Calculated properties

We ran DD-r2SCAN + one-dimensional multiphonon theory with HSE06 coupling on a defect pair of lithium incorporated on the zinc sublattice and nitrogen incorporated on the oxygen sublattice in indium gallium zinc oxide (InGaZnO4) (P2/m) (cation-ordered structure, O site coordinated by 2 Ga + 2 Zn, average distance 2.03 Å, total magnetic moment 1 μB for q = +3 and 2 μB for q = +2, metastable configuration for q = +3) (remark: it has rearranged away from the named sites; one charge is never the lowest (negative U); from an extrapolated curve; other routes probably dominate; such values missed their lab check badly, and real capture can be far faster) and found that its σ_n(T = 300 K) for direct multiphonon capture of an electron at a defect of charge +3 is 5.8e-23 cm².
When the reaction TiF4* → TiF3* + F* on Al-terminated γ-TiAl(110) precovered with 3.7 CH3CH(CH2)CH3 per nm² (cell cross-section 1.37 nm^2) is calculated with harmonic transition-state theory on rev-vdW-DF2 (remark: this method missed its lab check on clean surfaces' barriers; the surface itself rearranges; may include a further rebuilding of the surface; may be too fast, as any rise to the separated fragments isn't counted), the log10(k_f/s⁻¹) at 200 °C is 4.3, the log10(k_f/s⁻¹) at 300 °C is 5.8 and the log10(k_f/s⁻¹) at 400 °C is 6.9.
When tetragonal (P42/nmc) HfO2 co-doped with 12.5 at.% Sc and 6.25 at.% Mo (cation basis) (σ = 0, single SQS configuration, Hf26Sc4Mo2O64) is calculated with HSE06 (remark: the same calculation in r2SCAN+rVV10 missed its lab check; the tetragonal cell is distorted, and is tetragonal only on average), the mean strain-clamped static permittivity, electronic plus ionic is 31.1, the lowest principal clamped static permittivity ε^S is 21.3, the intermediate principal value of the clamped static dielectric tensor is 32.6 and the largest principal static relative permittivity ε^S is 39.5.
We ran HSE06 on an extra carbon atom in an interstitial position near the Al2O3/SiC(0001) boundary (4H polytype) (4.0 Å inside the a-Al2O3 layer from interface 2, the (000-1) C face of 4H-SiC, (1 Al, 2 O) bonding in the +2 charge state, 5 Al in the -4 charge state) (remark: one site in one model; a metastable level; includes a wider rearrangement of the stack; not converged with the cell's size; its depth differs with its charge; this method missed its lab check; includes rebonding) and found that its optical transition level for charge -1 → -2 above E_V of 4H-SiC is 3.95 eV, its Franck-Condon shift in the final state of the -1 → -2 charge transition is 2.01 eV and its configuration-coordinate difference ΔQ between the -1 and -2 charge states is 15.9 amu^½ Å.
When a Zn atom (bonded to 3 O and 1 H; to 4 O without the defect; 1.77 Å from the defect) at an O vacancy with one H 2.9 Å away (charge -1; as H on metal; the missing O was bonded to 4 Zn; the metals nearest to the vacant site are Zn at 1.5 Å, Zn at 1.6 Å, Zn at 1.8 Å, Zn at 2.3 Å and Zn at 3.2 Å) in a-InZnO (In:Zn = 1:2) is calculated with LAK on r2SCAN geometries (remark: such values missed their lab check; a learned potential made the glass; it may ionize in a larger cell; metals trap two of the electrons, and in HSE06 such forms are almost never as stable as charge +1), the ⁶⁷Zn quadrupole coupling C_Q (eQV_zz/h) is 12.3 MHz.
We ran rev-vdW-DF2 on TaCl adsorbed on Al-terminated Al3Ta(110) precovered with 17.2 Al per nm² (1.4 nm² cell) (remark: the surface itself rearranges) and found that its shortest Ta–Al bond length between adsorbate and surface is 2.69 Å and its intramolecular Ta–Cl bond length of the adsorbed species is 2.29 Å.
When a polar o-phase (Pca21) Hf0.5Zr0.5O2 (111) layer between two grounded Rh (111) contacts (6 cation planes thick, ordered alloy, fcc Rh strained to fit the film, abrupt single-domain model, polarization counted from cubic fluorite, with 1 O added for each outermost cation at its top interface, polarized toward the top interface, planes counted from the interface that the polarization points away from) is calculated with r2SCAN+rVV10 (remark: not checked against measurements), the DOS at the Fermi level in cation layer 1 is 0.049 per eV per cation, the DOS at the Fermi level in cation layer 2 is 0.0027 per eV per cation, the DOS at the Fermi level in cation layer 3 is 0.00012 per eV per cation, the DOS at the Fermi level in cation layer 4 is 6.3e-05 per eV per cation, the DOS at the Fermi level in cation layer 5 is 0.00094 per eV per cation and the DOS at the Fermi level in cation layer 6 is 0.017 per eV per cation.
We ran r2SCAN on HSE06 geometries on a defect pair of carbon incorporated on the oxygen sublattice and carbon incorporated on the oxygen sublattice in ordered Hf0.5Zr0.5O2 (Pc) (polar orthorhombic phase, Hf and Zr in alternate (001) planes, charge +1, spin 1/2, on the O site with 2 Hf and 2 Zr at a mean 2.19 Å and the O site with 2 Hf and 2 Zr at a mean 2.19 Å, about C1 symmetry, nucleus: Zr with 5 O at 2.04 to 2.25 Å and 2 C at 2.24 to 2.27 Å, 2.24 Å from the atom with the most spin) (remark: not checked against measurements; this charge is never the stable one; the sign means little, as η is near 1) and found that its ⁹¹Zr nuclear quadrupole coupling constant (NQCC) is 32.7 MHz.
We ran r2SCAN on 3C-SiC (F-43m) with V on 3.12% of the C sites (1.5×10²¹ cm⁻³) (periodic array of neutral dopants, at the undoped r2SCAN lattice, a competing form, site symmetry -43m) (remark: not checked against measurements) and found that its total-energy difference from the preferred dopant configuration with site point group 3m is 2.63 eV, its average V nearest-neighbor distance is 2.229 Å, its off-centre displacement of vanadium is 0.00 Å and its magnetic moment per impurity atom is 0.85 μ_B.
When a fluorine adatom on zinc (0001) is calculated with r2SCAN+rVV10 (remark: not checked against measurements), the adsorption energy relative to the free atom (negative = bound) is -4.090 eV.
When an atomic H adsorbate on the Al termination of RuAl(100) after preadsorption of I to an areal density of 5.6 atoms/nm² (cell cross-section 1.07 nm^2) is calculated with optB88-vdW//rev-vdW-DF2 (remark: the same calculation in rev-vdW-DF2 missed its lab check on clean surfaces), the E_form (ref. H2(g)) is -0.15 eV and the change in adsorption energy relative to the clean surface (positive = weaker binding) is 0.10 eV.
We ran r2SCAN+rVV10 on Ti(NMe2)4 adsorbed on a free monolayer of WS2 (0.72 intact molecules per nm²) and found that its q_ads (Bader, net) is 0.02 e and its vacuum level shift upon adsorption is -0.16 eV.
We ran RPBE on rescaled r2SCAN geometries on a freestanding (110) thin film (t = 3.11 nm) of Cu-Al compound CuAl2 (I4/mcm) (atomic layers: 29, termination: Al on both faces, as-cut spacing to next Al layer: 1.35 Å, adsorbate: ordered O on top face, coverage: 4.9 atoms/nm²) (remark: this method missed its lab check on elements' work functions) and found that its work function Φ averaged over both faces is 4.24 eV.
We ran r2SCAN on a defect pair of magnesium incorporated on the indium sublattice and tin incorporated on the indium sublattice in c-In2O3 (charge 0, on the In site with 6 O at 2.13 to 2.23 Å and the In site with 6 O at 2.18 Å, atom: Mg with 6 O at 2.07 to 2.30 Å, part of the defect) and found that its ground-state Bader charge of Mg is 1.70 e.
We ran LDA on SrZrO3 (perovskite, 8 f.u. cell, 1 La in place of Sr, 1 N in place of O) (configuration: lowest-energy found, stress: none, space group: Pm, axes: pseudocubic (a ≤ b ≤ c)) (remark: not checked against measurements) and found that its lattice parameter a is 4.054 Å, its lattice parameter b is 4.059 Å, its lattice constant c is 4.063 Å, its unit-cell volume per formula unit (V/Z) is 66.85 Å³, its average cation–anion–cation bond angle between linked octahedra is 153.3 degrees and its maximum deviation of the cell angles from 90° is 0.7 degrees.
When a Br atom (no bond to the surface; accepting 2 H bonds from O) of reacted HBr (split into Br (with no bond to the surface) and H (on O)) on hydroxyl-covered anatase TiO2(001) with a terminal OH density of 4.7 × 10¹⁴ cm⁻² (at a coverage of 0.78/nm²) is calculated with PBEsol ΔSCF on r2SCAN+rVV10 geometries (remark: its lab check passed, but had no case like this; the real surface's full reconstruction is left out; other products may be lower), the Br 3d5/2 binding energy (referenced to the vacuum level of the adsorbate-free surface, calibrated to one measured line) is 72.92 eV.
We ran rev-vdW-DF2 on cleavage of SiH4* into SiH3* + H* on a Mo3Si(110) slab terminated by Si and pre-covered by 3.7 N(CH3)2 per nm² (cell cross-section 1.35 nm^2) (remark: this method missed its lab check on clean surfaces' barriers; the layer rearranges into a higher form than its reference, and a lower one may exist; the search may have missed a lower arrangement of the layer) and found that its forward activation barrier from the adsorbed reactant is 0.35 eV, its activation energy of the reverse reaction from the separately adsorbed products is 0.05 eV, its E_TS − E(gas-phase reactant) is -0.68 eV and its ΔE_TS relative to the clean surface (gas-phase reference for both) is 0.52 eV.
When the gas-phase ion-pair formation e⁻ + Al(OH)(Me-amd)2 → Al(OH)(Me-amd)⁺ + Me-amd⁻ + e⁻ (Me-amd: N,N'-dimethylacetamidinato) is calculated with PBE0-D3(BJ)//ωB97X-D3(BJ) (remark: not checked against measurements), the minimum energy thermochemically required for the reaction at 0 K is 8.23 eV.
When an O atom (of a hydroxyl; neighbours Ga at 1.97 Å (which has 5 O), Ga at 2.03 Å (5 O); H at 0.976 Å; 0.98 Å from the defect) at interstitial H (charge +1; as a hydroxyl; nearest metals Ga at 2.5 Å, Ga at 2.5 Å, Ga at 2.7 Å, Ga at 2.7 Å and Ga at 2.8 Å) in amorphous In-Ga-Zn-O (In:Ga:Zn = 1:4:1) is calculated with LAK with a full core hole on r2SCAN geometries (remark: such values missed their lab check; a learned potential made the glass), the O K-edge XANES onset shift (same atom, with defect minus without) is 1.70 eV and the shift of the intensity-weighted mean energy of the O K-edge absorption vs. the same atom with the defect absent is 0.66 eV.
When an interstitial gold atom in ordered Sc0.125Al0.875N (Cm) (chemically ordered alloy) is calculated with DD-RSH-CAM (remark: a lower state may be missing; a charge may not be stable; the carriers may be the host's own; a further charge may be stable; this method missed its lab check), the maximum stable charge state, q_max is 4 e.
We ran r2SCAN on heavily chlorine-doped GaN (P63mc, 6.25% of the nitrogen replaced, 2.7×10²¹ dopant atoms/cm³) (non-SOC calculation, ordered array of neutral impurities, host at its undoped r2SCAN lattice constants) (remark: not checked against measurements; the structure may be peculiar to so small a cell; its carriers are neither clearly free nor bound) and found that its VBM energy of the doped crystal relative to the pristine VBM, after alignment at the host cores is -0.166 eV, its remaining spectral weight at the top of the valence band is 93 % and its Cl contribution to the valence band maximum is 2.2 %.
We ran harmonic transition-state theory on rev-vdW-DF2 on the reaction Ru(PhEt)(chd)* + O* → Ru(PhEt)* + cyclo[CH(O)CH2CH2CHCHCH]* on Ru(10-15) (PhEt: ethylbenzene, chd: 1,3-cyclohexadiene) (remark: this method missed its lab check on barriers; a bond is so stretched that an adsorbate may be little more than its pieces; an adsorbate's ring lies on the surface, and has nearly left its metal; the saddle is only one stage's, and another may be higher; the barrier may be too low, as DFT didn't follow the whole path; the barrier may be far too high, as the path may not begin at the reactant's lowest pose; the path may not begin at the reactant's pose; DFT didn't follow the whole path; the saddle is mainly another motion than the bond's breaking) and found that its 200 °C forward rate constant per site at unit coverages, log10(k/s⁻¹) is -17.0, its 300 °C forward rate constant per site at unit coverages, log10(k/s⁻¹) is -11.9 and its 400 °C forward rate constant per site at unit coverages, log10(k/s⁻¹) is -8.3.
We ran PBEsol on rescaled r2SCAN geometries on the Mn-Ti complex formed by replacing two Cu atoms with one Mn and one Ti in Cu (Fm-3m) (108-site supercell, pair separation 2.67 Å, ideal site separation 2.53 Å, 4 common host neighbors, antiparallel spins) (remark: the same calculation in r2SCAN missed its lab check on indium's pairs in Cu and Ag) and found that its E_b (positive if bound) is -0.006 eV.
We ran RPBE//r2SCAN+rVV10 on the etch step (*C)2SiH2 + H(g) → (*C)SiH2• + *CH (H• breaking the Si-C back bond, from the C side; once the site has reacted with 1 H2) on 4H-SiC(0001), with one H on each top Si atom (0.98 nm² cell) (remark: not checked against measurements; on the hexagonally stacked one of this polytype's two terraces) and found that its reaction energy from separated reactants to product at the most favorable site found is -0.49 eV.